DFT results

We ran r²SCAN on Ca3InP3 (space group Pnma) and found that its mean Bader charge on calcium atoms is 1.44 e, its mean Bader charge on indium atoms is 0.74 e and its mean Bader charge on phosphorus atoms is -1.69 e.
When Ag2Au3In (space group No. 65) is calculated with r²SCAN, the mean Bader charge on silver atoms is 0.19 e, the mean Bader charge on gold atoms is -0.39 e and the mean Bader charge on indium atoms is 0.79 e.
We ran r²SCAN on Li4RhO4 (space group No. 2) and found that its mean Bader charge on lithium atoms is 0.89 e, its mean Bader charge on rhodium atoms is 1.56 e and its mean Bader charge on oxygen atoms is -1.28 e.
When CePaO4 (space group No. 141) is calculated with r²SCAN, the mean Bader charge on cerium atoms is 2.21 e, the mean Bader charge on protactinium atoms is 2.93 e and the mean Bader charge on oxygen atoms is -1.29 e.
When Ho2Ni3B6 (space group No. 65) is calculated with r²SCAN, the mean Bader charge on holmium atoms is 1.73 e, the mean Bader charge on nickel atoms is -0.13 e and the mean Bader charge on boron atoms is -0.51 e.
When C8H20N2O2Sn (space group No. 41) is calculated with r2SCAN+rVV10, the mean Bader charge on nitrogen atoms is -1.13 e, the mean Bader charge on hydrogen atoms is 0.02 e, the mean Bader charge on tin atoms is 1.29 e, the mean Bader charge on carbon atoms is 0.37 e and the mean Bader charge on oxygen atoms is -1.23 e.
When LaCu4Al6 (space group P-6m2) is calculated with r²SCAN, the mean Bader charge on lanthanum atoms is 1.36 e, the mean Bader charge on copper atoms is -2.09 e and the mean Bader charge on aluminum atoms is 1.17 e.
We ran r²SCAN on NbCrP (space group No. 62) and found that its mean Bader charge on niobium atoms is 1.07 e, its mean Bader charge on chromium atoms is 0.54 e and its mean Bader charge on phosphorus atoms is -1.61 e.
When TlLuS2 (space group No. 166) is calculated with r²SCAN, the mean Bader charge on thallium atoms is 0.62 e, the mean Bader charge on lutetium atoms is 1.99 e and the mean Bader charge on sulfur atoms is -1.31 e.
We ran r2SCAN+U on Ba3CeCr2O9 (space group No. 5) and found that its mean Bader charge on barium atoms is 1.58 e, its mean Bader charge on cerium atoms is 2.29 e, its mean Bader charge on chromium atoms is 2.06 e and its mean Bader charge on oxygen atoms is -1.24 e.
We ran r²SCAN on Ba3NiSn4 (space group No. 59) and found that its mean Bader charge on barium atoms is 1.17 e, its mean Bader charge on nickel atoms is -0.64 e and its mean Bader charge on tin atoms is -0.72 e.
When Bi2Pd3RhO8 (space group No. 2) is calculated with r²SCAN, the mean Bader charge on bismuth atoms is 1.93 e, the mean Bader charge on palladium atoms is 0.95 e, the mean Bader charge on rhodium atoms is 1.42 e and the mean Bader charge on oxygen atoms is -1.02 e.
When Ti6ZnIn3 (space group P21/m) is calculated with r²SCAN, the mean Bader charge on titanium atoms is 0.67 e, the mean Bader charge on zinc atoms is -0.80 e and the mean Bader charge on indium atoms is -1.06 e.
When Mg2RhAg (space group P4/mmm) is calculated with r²SCAN, the mean Bader charge on magnesium atoms is 1.57 e, the mean Bader charge on rhodium atoms is -1.89 e and the mean Bader charge on silver atoms is -1.26 e.
When La8Bi4AsTe3 (space group No. 166) is calculated with r2SCAN+rVV10, the mean Bader charge on lanthanum atoms is 1.55 e, the mean Bader charge on bismuth atoms is -1.60 e, the mean Bader charge on arsenic atoms is -1.79 e and the mean Bader charge on tellurium atoms is -1.40 e.
When Ba2TaNbO6 (space group No. 225) is calculated with r²SCAN, the mean Bader charge on barium atoms is 1.56 e, the mean Bader charge on tantalum atoms is 2.69 e, the mean Bader charge on niobium atoms is 2.36 e and the mean Bader charge on oxygen atoms is -1.36 e.
We ran r2SCAN+rVV10 on C6H18Cl4P2Si (space group No. 14) and found that its mean Bader charge on silicon atoms is 2.67 e, its mean Bader charge on carbon atoms is -0.72 e, its mean Bader charge on phosphorus atoms is 1.66 e, its mean Bader charge on hydrogen atoms is 0.07 e and its mean Bader charge on chlorine atoms is -0.76 e.
We ran r²SCAN on Pd3In (space group No. 59) and found that its mean Bader charge on palladium atoms is -0.28 e and its mean Bader charge on indium atoms is 0.83 e.
When KYGa2I6 (space group R3) is calculated with r2SCAN+rVV10, the mean Bader charge on potassium atoms is 0.84 e, the mean Bader charge on yttrium atoms is 1.97 e, the mean Bader charge on gallium atoms is 0.56 e and the mean Bader charge on iodine atoms is -0.66 e.
When CuCrSnS4 (space group Imma) is calculated with r²SCAN, the mean Bader charge on copper atoms is 0.60 e, the mean Bader charge on chromium atoms is 1.41 e, the mean Bader charge on tin atoms is 1.68 e and the mean Bader charge on sulfur atoms is -0.92 e.
When AgMg(SO4)2 (space group No. 14) is calculated with r²SCAN, the mean Bader charge on silver atoms is 1.16 e, the mean Bader charge on magnesium atoms is 1.80 e, the mean Bader charge on sulfur atoms is 4.11 e and the mean Bader charge on oxygen atoms is -1.40 e.
We ran r²SCAN on Sc2FeSn2 (space group No. 12) and found that its mean Bader charge on scandium atoms is 1.47 e, its mean Bader charge on iron atoms is -0.41 e and its mean Bader charge on tin atoms is -1.27 e.
We ran r2SCAN+rVV10 on KReCl6 (space group No. 216) and found that its mean Bader charge on potassium atoms is 0.89 e, its mean Bader charge on rhenium atoms is 1.99 e and its mean Bader charge on chlorine atoms is -0.48 e.
We ran r²SCAN on Mg4CoSn (space group No. 71) and found that its mean Bader charge on magnesium atoms is 1.44 e, its mean Bader charge on cobalt atoms is -2.87 e and its mean Bader charge on tin atoms is -2.90 e.